DFT results

At the r2SCAN+rVV10 level, AlCl₃/H/Si₀.₅Ge₀.₅(100)-(2×1) with 1 ML H, i.e. one H per surface dimer atom (coverage 0.82 per nm², intact) (remark: not checked against measurements; one random arrangement of the alloy) shows an adsorption energy referenced to half a gas-phase Al₂Cl₆ molecule of -0.10 eV.
According to HSE06 on r2SCAN+rVV10 geometries, Ba:HfO₂ in the antipolar Pbca phase, 9.38 cation% Ba, with compensating V_O on 4.69% of O sites (stress-free, one quasi-random Hf29Ba3O61 cell) (remark: not checked against measurements) has a theoretical band gap Eg (counting any defect levels) of 5.35 eV.
At the LAK level, SrRu₂Ge₂ [#139] (r2SCAN structure) shows a resistivity–mean free path product for transport along a, constant-λ approximation of 24.8 ×10⁻¹⁶ Ω m², a resistivity–mean free path product for transport along c, constant-λ approximation of 27.6 ×10⁻¹⁶ Ω m² and a ρλ (constant λ, from direction-averaged σ) of 25.7 ×10⁻¹⁶ Ω m².
According to HSE06 on r2SCAN geometries, an H atom (neighbours Zn at 1.64 Å (which has 3 O), In at 1.93 Å (5 O); nearest O at 2.63 and 2.75 Å) at interstitial H (charge -1; as H on metal; nearest metals Zn at 1.6 Å, In at 1.9 Å, In at 3.0 Å, Zn at 3.3 Å and Zn at 3.3 Å) in amorphous In-Ga-Zn oxide (In:Ga:Zn = 2:2:1) (remark: such values missed their lab check, which had only other elements; a learned potential made the glass; usually not the lowest form at this charge; includes a lasting rearrangement of the glass) has a NQCC C_Q for ²H of 0.058 MHz and an EFG asymmetry parameter η of 0.42.
According to PBEsol ΔSCF on r2SCAN+rVV10 geometries, a surface Ru atom (bonded to H and 9 Ru; 1.2 Å below the adsorbate-free surface's top heavy atom) beside adsorbed atomic H on Ru(0001)-(2×2) with 0.25 ML of O in hcp sites (coverage 0.99 per nm²) has a Ru 3d5/2 core-level binding energy relative to EF (calibrated against one experimental peak) of 279.54 eV and a Ru 3d5/2 binding energy shift relative to the substrate peak of -0.46 eV.
At the r2SCAN+rVV10 level, the band of the Si-H stretch of SiH bonded to three Si (one mode per cell) at the reacting site after the step PH3(g) → PH2* + H* (at two neighbouring top atoms (bare Si and bare Si)) on (111)-oriented silicon with hydrogen surface termination outside the reaction site (1.2 nm² cell) (remark: the product may have lower forms) shows a vibrational frequency in the harmonic approximation of 2150 cm-1, a band position with Morse anharmonic correction of 2070 cm-1 and a harmonic frequency of the deuterated isotopologue (D replacing H) of 1546 cm-1.
At the HSE06 on r2SCAN geometries level, an O atom (bonded to 1 In, 1 Ga and 1 Zn at 1.82 to 2.08 Å) in amorphous mixed oxide of indium, gallium and zinc in the atomic proportions 1:3:6 (defect-free, quenched sample 2) (remark: such values missed their lab check; a learned potential made the glass) shows a ¹⁷O quadrupole coupling constant (C_Q) of 5.49 MHz.
According to r²SCAN, Cl at the Σ3 (112)[1-10] symmetric tilt grain boundary in bcc Mo (substituting for Mo 1.4 Å from the boundary plane, one solute atom per 0.73 nm²) (remark: this method missed its lab check) has a segregation energy relative to a substitutional site in bulk Mo (negative = favorable segregation) of -0.63 eV.
According to HISS + transition-state theory with r2SCAN prefactors, O-vacancy defect in an a-In-Ga-O film composition of In:Ga = 1:2 (atomic) (180-atom sample no. 6) (remark: a learned potential made the glass; not checked against measurements; the highest saddle's energy is only estimated; corrected for the glass's own relaxation) has a log₁₀ D_eff (cm² s⁻¹) at 100 °C, accounting for trapping in charge state 0, with the Fermi level at the conduction-band minimum of -29.1, a log₁₀ D_eff (cm² s⁻¹) at 200 °C, accounting for trapping in charge state 0, with the Fermi level at the conduction-band minimum of -23.0, a log₁₀ D_eff (cm² s⁻¹) at 300 °C, accounting for trapping in charge state 0, with the Fermi level at the conduction-band minimum of -19.1 and a log₁₀ D_eff (cm² s⁻¹) at 400 °C, accounting for trapping in charge state 0, with the Fermi level at the conduction-band minimum of -16.3.
According to harmonic transition-state theory on rev-vdW-DF2, BNB(a) → BN(a) + B(a) on the Ir(211) facet (remark: this method missed its lab check on barriers) has a log10 of the forward rate constant in s⁻¹ at 200 °C of 0.0, a log10 of the forward rate constant in s⁻¹ at 300 °C of 2.2, a log10 of the forward rate constant in s⁻¹ at 400 °C of 3.8 and a log10 kb (s⁻¹ per site, unit coverages) at 300 °C of -2.9.
According to ωB97X-D3(BJ), the transition state of the gas-phase reaction WF6 + Si(OH)(NH2)3 → W(OSi(NH2)3)F5 + HF (singlet path; second reactant: a molecular model of a silanol on nitride; surface modeled: silicon nitride) has a r_H–F (forming bond) of 1.07 angstrom and a MBO(H···F) for the bond being formed of 0.60.
According to ωB97M-V//ωB97X-D3(BJ), the gas-phase dissociation MgH(NMe2) → Mg(NMe2) + H (remark: not checked against measurements) has a bond strength (BDE, 0 K) of 3.08 eV.